Q: What does DFT (LDA) give for a (100) film of MgY2S3 (about 8 Å thick ({110} on the underlying cubic axes), with La for the outermost Y)?
A: The theoretical VBM–CBM gap is 0.0 eV.

Q: What does DFT (r2SCAN) give for Ni_Pd in PdGa4Al intermetallic (I4/mcm) (site fraction 1/4)?
A: The a-axis lattice constant is 6.352 Å, the c-axis length is 9.836 Å, the mean distance between the dopant and its 10 nearest neighbours is 2.561 Å and the per-atom volume change ΔV/V_0 is -1.898 %.

Q: What does hybrid DFT (HSE06) give for Mn substituting for Cu in chalcopyrite CuGaTe2 (I-42d) (1 in 8) (remark: doubtful: the moment doesn't fit the electron count, so bands are partly filled on this k-mesh)?
A: The theoretical largest spacing between adjacent energy levels near the Fermi level is 1.133 eV, the theoretical energy gap between occupied and unoccupied states is 0.000 eV, the total spin magnetic moment of the cell is 4.5 Bohr magnetons and the largest local spin magnetic moment μ_spin is 4.525 Bohr magnetons.
Experimentally, undoped CuGaTe2 (chalcopyrite, I-42d) has a band gap of 1.24 eV (direct).

Task: estimate the DFT-PBEsol result for a film with its surfaces parallel to the (10-10) planes of ScPd2Sn intermetallic (approximately 12 Å thick, indexed in the ordered unit cell, with Ni on the outermost Pd sites).
Answer: N(E) within ~0.2 eV of E_F 0.614 states/eV per atom

Q: What does BEEF-vdW give for the (1 0 1) surface of francium cadmium phosphide FrCdP (P4/nmm) (8.0 Å slab)?
A: The surface energy per unit area is 0.4 J/m2.

Task: estimate the hybrid DFT (HSE06) result for ScPO3 (R3m).
Answer: average volume per atom 14 A^3/atom

Task: estimate the DFT-PBEsol result for the (1 0 0) surface of indium gallium antimonide In3Ga2Sb5 (I-4m2) (6.7 Å slab) (remark: doubtful).
Answer: work function φ 4.5 eV

Task: estimate the hybrid DFT (HSE06) result for Y_Zr (next to 10 Ge) in zirconium gallium germanide Zr4GaGe7 (C2) (site fraction 1/16).
Answer: N(E) within ~0.4 eV of E_F 0.208 states/eV per atom